Simulation summary

FeMoO4Cl (P4/nmm), sheet, 2 layers by rev-vdW-DF2 (remark: not the ground state) → largest spin moment on one atom 3.862 μB
FeMn$_2$C$_6$N$_6$ (#162), neutral vacancy on the N sublattice, 30-atom supercell, referenced to the pure elements by DFT-PBEsol → formation energy 3.34 eV